We ran PBEsol on Ta substituting for Al at the Σ5 (310)[001] symmetric tilt grain boundary in RhAl with the CsCl structure (one impurity atom per 0.84 nm²) (remark: not checked against measurements) and found that its ΔE_seg for the lowest-energy segregation site, bulk RhAl substitutional reference (negative = attractive) is -0.99 eV.